Simulation summary

1. fluorine at the symmetric [-111] tilt boundary Σ7 (321) of fcc iridium, solute in place of Ir, solute density per area 1.21 nm⁻²: PBEsol + SOC + Landauer transport (remark: the same calculation in r2SCAN missed its lab check on pure metals' clean boundaries; may not be converged) solute-induced increase in specific grain boundary resistance 0.021 fΩ m², resistance–area product (RA) 0.764 fΩ m², mean probability of electron backscattering at the interface 59.4 %, Landauer conductance per unit area 0.7770 ×10¹⁵ S/m²